With a mean-field microkinetic model on RPBE//rev-vdW-DF2 (worse than guessing on published processes), we obtain for the ABC-type HfI4/SiH4/H2 thermal ALD process for HfSi on Si-terminated HfSi(210) (axes b < c < a) (doses: 10 Pa for 2 s then 100 Pa for 10 s then 100 Pa for 10 s, with 5 s purges) (remark: this model missed its lab check; no growth of HfSi; that may be false, as this functional puts deposition too far uphill) a net Hf deposition per ALD cycle at 400 °C of 0.043 atoms/nm² and a net Si deposition per ALD cycle at 400 °C of 0.087 atoms/nm².